Calculated properties

formula  symmetry  system  method  calculated energy gap [eV]
MgSn$_2$HgSe$_4$  P2/m  -  DFT-HSE06  0.00
Zr$_3$ReAl$_3$Si$_2$  P$\bar{6}$2m  +3% uniaxial strain along [0001], other dimensions held  DFT-r2SCAN  0.00
Cu$_2$CoI$_4$  Fmm2  +2.25% biaxial strain in the (001) plane, other dimensions held  DFT-HSE06  2.45
BaP$_2$O$_6$ (barium metaphosphate)  C2/c  -  r²SCAN0  8.31
In$_3$Al$_3$Sb$_4$As$_2$  P3m1  -  SCAN  0.00
C10H8N2Te2  P21/c  -  r²SCAN+D3(BJ)  2.61
α-NbPt$_3$  -  +1% biaxial strain in the (001) plane, other dimensions held  DFT-PBEsol  0.00
Hf$_4$ZrTiS$_2$Se$_{10}$  P1  +3% biaxial strain in the (001) plane  rev-vdW-DF2  0.19
CaSnSb$_2$O$_8$  C2/m  on the lattice of SrSnSb2O8  B3PW91  3.28
PdNiPtSi$_2$  Pmc2$_1$  +2.4% biaxial strain in the (100) plane, other dimensions held  rMS-RPBEl  0.00
GaB2As3  P63mc  -  DFT-HSE06  0.59
K$_2$MnGeF$_6$  R$\bar{3}$  -  DD-RSH-CAM  6.69
GaVO$_4$ (gallium vanadate)  Pnc2  on the lattice of GaNbO4  DFT-HSE06  3.09
tetragonal zircon bismuth vanadate  I4$_1$/amd  -  MS0  2.81
C$_6$H$_4$ClN$_3$  P$\bar{1}$  -  B3PW91  4.14
Ag$_3$Sn$_4$  P$\bar{3}$m1  -  DFT (LDA)  0.00
VMn$_2$Sn  P4/mmm  -  PBEsol+DMFT  0.00
SrZrSe$_3$ (strontium zirconium selenide)  Pnma  +0.5% uniaxial strain along [001]  DFT-PBEsol  0.24
FeCoPd$_6$  P4/mmm  -  MS-B86bl  0.00
Heusler MnPd$_2$In  -  -  SCAN+rVV10  0.00
Co$_2$Pd$_2$Cu$_3$  Imm2  +2% uniaxial strain along [100]  DFT-HSE06  0.00
C$_{20}$H$_{16}$Br$_2$  P$\bar{1}$  +0.75% biaxial strain in the (001) plane  r²SCAN+rVV10  3.25
Zn3STe2  P3m1  -  DFT-HSE06  1.22
Li6PO5Br  F-43m  -  TASK  8.21